First-principles data

Crystal, Space group, Case, Method, Remark, Result
HfZrO4, "Pc, No. 7", "Mg at the Hf position adjacent to F at the O position, polar orthorhombic phase, Hf and Zr in alternate (001) planes, charge 0, spin 1/2, on the O site with 1 Hf and 2 Zr at a mean 2.11 Å, about C1 symmetry, nucleus: Zr with 7 O at 2.01 to 2.27 Å, 2.27 Å from the atom with the most spin", PBEsol on HSE06 geometries, this charge is never the stable one, ⁹¹Zr nuclear quadrupole coupling constant (NQCC) -29.8 MHz; local spin population from Voronoi analysis -0.009 electrons
"Cl-covered Au(100) at a coverage of 8.9 Cl atoms/nm², starting from the clean surface", -, A = 1.34 nm² per surface cell, rev-vdW-DF2//r²SCAN+rVV10, "a rebuilt layer, which a real surface needn't reach; r2SCAN+rVV10 missed its lab check on level shifts", work function Φ 6.81 eV; work function shift with respect to the unmodified surface 1.51 eV
zircon (ZrSiO4), -, "F at the O position adjacent to Al at the Si position, charge -1, spin 1/2, about Cs symmetry, nucleus: O with 1 Si at 1.61 Å and 2 Zr at 2.16 to 2.19 Å, 2.16 Å from the atom with the most spin", DD-PBE0 on HSE06 geometries, "the sign means little, as η is near 1", nuclear quadrupole coupling constant of ¹⁷O -2.81 MHz
"CoCp(CO)2 adsorbed on fluorinated bixbyite In2O3(111), with 3.4 bridging F per nm²", -, "molecular adsorbate, areal density 0.56 nm⁻²", RPBE-D3//r²SCAN+rVV10, not checked against measurements, "electronic adsorption energy ΔE_ads, exothermic negative -0.74 eV"
fluorinated (001)-oriented m-HfO2 slab with 7.6 bridge-bonded F atoms per nm², -, "surface Hf atom (bonded to 4 O and 2 F, and to F of the adsorbate; 1.1 Å below the adsorbate-free surface's top heavy atom) beside intact adsorbed CF4, θ = 0.95 nm⁻²", r²SCAN ΔSCF on r²SCAN+rVV10 geometries, "its lab check passed, but had no case like this; one of several forms of this termination; the surface is metastable, as it has a lower form; its calibration, in a metal, may not carry over; less sure for a transition metal in a compound", BE(Hf 4f7/2) relative to E_vac of the surface prior to adsorption (single-line experimental calibration) 22.79 eV
W interstitial in a-Si4O5N2, -, "charge state q = +2, electron chemical potential at midgap, average over the cells' most stable sites", PBEsol on r²SCAN geometries, not checked against measurements; a learned potential made the glass, solution energy with bulk tungsten as the reference state 6.41 eV; solution energy referenced to the isolated W atom -2.74 eV
Mo(110) with no preadsorbed species, -, "band of the antisymmetric C-H stretch of CH3 bonded to N (2 modes per cell) at the reacting site before the step NMe2* → MeN=CH2* + H* (earlier: NMe2 is adsorbed alone), A_cell = 1.1 nm²", PBEsol, -, mean internuclear distance r of the bonds taking part in the stretch 1.109 angstrom
polar o-HfO2 with 6.25% of the cations replaced by La and 1.56% of the O sites left vacant as compensation, -, "ε = -2% (biaxial), (001) film, Hf30La2O63 SQS supercell, uniform P reversal, oxygen moving across the cation planes via a Pbcm structure", LDA, the same calculation in r2SCAN+rVV10 missed its lab check; real films switch at far lower fields, "ideal coercive field from the steepest point of the switching energy profile, forward 20.4 MV/cm; Ec (intrinsic, max. path slope, backward) 19.4 MV/cm"
"Ru/o-HfO2/Ru stack in short circuit ((111)-oriented Pca2_1 film, (0001)-oriented metal)", -, "6 cation planes thick, hcp Ru strained to fit the film, abrupt single-domain model, polarization counted from cubic fluorite, with 1/2 O added and 1/2 H added for each outermost cation at its top interface, polarized toward the top interface", RPBE on r²SCAN+rVV10 geometries, not checked against measurements; includes any change in the interface's reconstruction, "energy change from the stoichiometric interface relative to O2 and H2 at 0 K, uncorrected -2.21 eV per OH added"
migration of the complex of substitutional S and a vacancy on Ru sites along the Σ3 (111) symmetric tilt grain boundary about [1-10] in CsCl-structured RuAl, -, -, RPBE, "not checked against measurements; the defect's lowest form includes an antisite, and might come apart", "defect segregation energy, E_seg, from the RuAl bulk to the boundary (negative for attraction) -1.40 eV"
amorphous In-Zn oxide (In:Zn = 2:1), -, "O atom (bonded to 1 In and 3 Zn; 2.64 Å from the defect) at two interstitial H from a split H2 (charge 0; as one H on metal and a hydroxyl; the metals nearest to either H are Zn at 1.7 Å, In at 2.1 Å, In at 2.6 Å, In at 2.8 Å and In at 2.9 Å)", HSE06 on r²SCAN geometries, such values missed their lab check; a learned potential made the glass, ¹⁷O quadrupolar coupling constant C_Q -1.44 MHz
F-modified GaN(0001) surface (3 F per 4 top Ga) after exchanging 2.9 N per nm² for 3 F each, -, "reaction N(surface) + 3 HF(g) → 3 F(surface) + NH3(g), A = 1.05 nm² per surface cell", rev-vdW-DF2//r²SCAN+rVV10, "not checked against measurements; a rebuilt layer, which a real surface needn't reach; the polar slab has an unscreened field", "avg. reaction energy, zero to current coverage -2.39 eV; mean reaction energy between 1.9 nm⁻² and this coverage -2.51 eV"
amorphous ternary oxide containing gallium and zinc in a mole ratio of 1 to 2, -, "14 O atoms (those within 4 Å of the defect) at an O vacancy (charge +2; the missing O was bonded to 4 Zn; nearest metals Zn at 2.2 Å, Zn at 2.6 Å, Zn at 2.8 Å, Ga at 3.1 Å and Zn at 3.3 Å)", r2SCAN, "not checked against measurements; a learned potential made the glass; includes a lasting rearrangement of the glass; without the cell's charged background, about 0.2 eV higher per unit of positive charge", mean initial-state O 1s core-level shift (CLS) in binding energy vs. the same atoms without the defect 0.09 eV
α-Al2O3, "R-3c, No. 167", "Al vacancy adjacent to Si at the Al position, C3 geometry, q = +1", r2SCAN, the ground state's spin is unsure, "interatomic distance d_Si–O from the defect Si, averaged over 3 adjacent O atoms 1.767 angstrom; total spin moment m_spin 3 Bohr magnetons"
rhombohedral Bi2Se3, "R-3m, No. 166", "Ta at the Bi position, chemical potentials referenced to the elemental phases", rev-vdW-DF2 with HSE06 band edges, not checked against measurements, defect formation enthalpy with the Fermi energy at midgap -0.82 eV; lowest-formation-energy charge state at midgap 2 e
Rh, Fm-3m, "randomly placed Pt atoms on Rh sites, 25.0 per 100 lattice sites", r²SCAN on PBEsol geometries, -, density of states at the Fermi level 1.4 states/(eV atom)
zincblende ZnSe, -, interstitial Pt atom, HSE06, -, distance between Pt and its nearest neighbor Se in the +2 charge state 2.56 angstrom; distance between Pt and its nearest neighbor Se in the +1 charge state 2.35 angstrom; distance between Pt and its nearest neighbor Zn in the 0 charge state 2.35 angstrom
Co atom replacing Si at the coincident-lattice interface between tetragonal WSi2(110) and the Si-terminated (111) face of 3C-SiC, -, "most compressed Si site, solute density 1/0.71 nm⁻², coincidence cell 4:9, twist 0.2°, ε(SiC) = -1.7%, -2.5%", r2SCAN, "not checked against measurements; an idealized interface, with no sites tried inside the SiC; may not be fully relaxed", ΔE_seg from a substitutional site in bulk WSi2 (negative = attractive) 0.64 eV
monoclinic P21/c HfO2 with 12.5% cation-site Sc doping and 3.12% of O sites vacant for charge compensation, -, "film constrained in plane to the (001) net of the polar phase, biaxially strained by 0%, own lowest-energy orientation, alloy modeled by one Hf28Sc4O62 SQS", PBEsol, not checked against measurements, energy relative to the polar orthorhombic Pca2_1 film -48.4 meV per formula unit
(10-10) surface of AlN with one NH2 group on each outermost aluminum atom and one hydrogen atom on each outermost nitrogen atom, -, "reaction N-AlEt2* + NH2 → N-AlEt(CH2CH2)* + NH3 (hydrogen abstraction by a radical; following N-H* + AlEt3 → N-AlEt2* + C2H6; the grafted Al is bonded to one N and one NH2 of the surface), lateral cell size 0.93 nm²", transition-state theory on RPBE//r²SCAN+rVV10, not checked against measurements, log10(r/s⁻¹) per free site from the gas at 1 Torr and 100 °C 2.9; log10(r/s⁻¹) per free site from the gas at 1 Torr and 200 °C 3.0; log10(r/s⁻¹) per free site from the gas at 1 Torr and 300 °C 3.1; log10(r/s⁻¹) per free site from the gas at 1 Torr and 400 °C 3.2
Ru, P63/mmc, "ordered alloy with As on 1 of 16 Ru sites, neutral Ru15As cell of symmetry P-6m2, in tension along [0001], other stresses relaxed", RPBE, not checked against measurements; earlier instabilities weren't tested; the pure host has one before its peak, ideal tensile strength (first maximum of the true stress) 29.9 GPa; critical engineering strain εc at peak tensile stress 11.2 %; solute-induced relative change in the host's ideal strength in tension -25.0 %
monoclinic ZrO2, P21/c, "Nb on Zr's site next to a vacancy of O, charge +2, spin 1/2, on the O site with 3 Zr at a mean 2.09 Å, about C1 symmetry, nucleus: O with 3 Zr at 2.07 to 2.11 Å, 3.64 Å from the atom with the most spin", HSE06, -, ¹⁷O principal hyperfine coupling constant (smallest in magnitude) -2.95 MHz; ¹⁷O A-tensor eigenvalue of intermediate magnitude -3.00 MHz; largest-magnitude principal value of the ¹⁷O hyperfine tensor -6.60 MHz; core-polarisation term of the isotropic ¹⁷O HFCC 0.79 MHz
gaseous Sn(allyl), -, name: (allyl)tin, binary-encounter-Bethe (BEB) theory on G0W0 levels//ωB97X-D3(BJ), not checked against measurements, total ionisation cross section σ_ion for 8 eV electrons 0.543 Å²; total ionisation cross section σ_ion for 10 eV electrons 1.51 Å²; total ionisation cross section σ_ion for 12 eV electrons 2.77 Å²; total ionisation cross section σ_ion for 15 eV electrons 4.54 Å²; total ionisation cross section σ_ion for 20 eV electrons 7.50 Å²; total ionisation cross section σ_ion for 30 eV electrons 11.1 Å²
otherwise clean InP(001) 2×4 surface with mixed dimers, -, "reaction AsH2C(CH3)3(g) + Cl* → AsHC(CH3)3* + HCl(g) (exchange with a surface group; the molecule's H atom bonds to the surface group's Cl atom, and the rest of the molecule stays on the surface) at a surface In atom, one P neighbour carrying H, 2.77 nm² slab cell", RPBE//r²SCAN+rVV10, not checked against measurements, "energy of adsorption of the unreacted species (exothermic taken as negative) 0.02 eV; final-state energy with the by-product desorbed, referenced to the isolated reactants 1.42 eV; reaction energy from isolated reactants to adsorbed products (before desorption) 1.46 eV; volatile by-product desorption energy -0.04 eV"
gaseous Ir(allyl)(CO)2, -, name: (allyl)dicarbonyliridium, G0W0@ωB97X-D3(BJ)//ωB97X-D3(BJ), not checked against measurements, "vertical ionization energy from occupied level 7 (counted from the HOMO, degenerate levels as one) 15.2 eV; vertical ionization energy from occupied level 8 (counted from the HOMO, degenerate levels as one) 15.5 eV; vertical ionization energy from occupied level 9 (counted from the HOMO, degenerate levels as one) 15.8 eV; vertical ionization energy from occupied level 10 (counted from the HOMO, degenerate levels as one) 16.1 eV; vertical ionization energy from occupied level 11 (counted from the HOMO, degenerate levels as one) 17.0 eV; vertical ionization energy from occupied level 12 (counted from the HOMO, degenerate levels as one) 18.7 eV"
amorphous InGaZnO_x (In/Ga/Zn molar ratio 4/1/1), -, "O atom (bonded to 2 In and 1 Ga; to 3 In and 1 Ga without the defect; 3.28 Å from the defect) at interstitial H (charge -1; as H on metal; nearest metals In at 1.8 Å, In at 2.1 Å, Zn at 3.0 Å, In at 3.1 Å and In at 3.4 Å)", r2SCAN, "not checked against measurements; a learned potential made the glass; usually not the lowest form at this charge; without the cell's charged background, about 0.2 eV higher per unit of positive charge; with the core hole its sign may differ", "O 1s binding energy shift without final-state effects, relative to the O average in the defect-free film 0.36 eV; change in the atom's initial-state O 1s binding energy on introducing the defect -0.15 eV"
Pt interstitial in a-TaN, -, "starting positions at the largest voids, after relaxation, mean over sites", PBEsol on r²SCAN geometries, "not checked against measurements; a learned potential made the glass; an estimate, as the glass settled further at some sites", solution energy with bulk platinum as the reference state 0.40 eV
amorphous ternary oxide containing gallium and zinc in a mole ratio of 2 to 1, -, "O atom (bonded to 3 Ga; 2.55 Å from the defect) at an O vacancy holding one H (charge -1; as H on metal; the missing O was bonded to 2 Ga and 1 Zn; nearest metals Zn at 1.8 Å, Ga at 1.8 Å, Ga at 2.4 Å, Ga at 3.0 Å and Ga at 3.2 Å)", LAK on r²SCAN geometries, such values missed their lab check; a learned potential made the glass; it may ionize in a larger cell; metals trap two of the electrons, ¹⁷O quadrupolar coupling constant C_Q 3.86 MHz
H interstitial in amorphous Sn-Zn-O (Sn:Zn = 1:1), -, S4 (155-atom structural model), HSE06, a learned potential made the glass; not checked against measurements; the RPA puts such levels lower in energy, "depth of the (+1/-1) level below the conduction band edge with each charge state at its most stable site and only the hydride counted at -1 -1.10 eV; thermodynamic (+1/-1) level measured downwards from the conduction band minimum, with the site optimized separately for each charge state -0.51 eV"
gaseous CoCp(PH3), -, name: (cyclopentadienyl)(phosphine)cobalt, binary-encounter-Bethe (BEB) theory on G0W0 levels//ωB97X-D3(BJ), not checked against measurements, total ionisation cross section σ_ion for 50 eV electrons 20.6 Å²; total ionisation cross section σ_ion for 70 eV electrons 21.8 Å²; total ionisation cross section σ_ion for 100 eV electrons 21.5 Å²; total ionisation cross section σ_ion for 200 eV electrons 17.6 Å²; total ionisation cross section σ_ion for 500 eV electrons 10.8 Å²; total ionisation cross section σ_ion for 1000 eV electrons 6.68 Å²
CoAl, "Pm-3m, No. 221", "tensile loading in the [211] direction, uniaxial stress state", r2SCAN, "run without spin, though a magnetic state lies lower at the highest stress", relative change in volume ΔV/V0 under 15% tensile strain 8.0 %; relative change in volume ΔV/V0 under 17.5% tensile strain 8.9 %; relative change in volume ΔV/V0 under 20% tensile strain 9.7 %; relative change in volume ΔV/V0 under 22.5% tensile strain 10.3 %
the second transition state in the aqueous cleavage of the Hf-O bond of Hf(OH)3-OZr(OH)3 (a cluster model of doped or mixed HfO2) by HF, -, "3 further explicit waters, etchant at 1 mol/L, a path on which the metal first binds the new group; at this point: Hf-O breaks", B3LYP-D4/C-PCM, -, imaginary frequency magnitude 86 cm^-1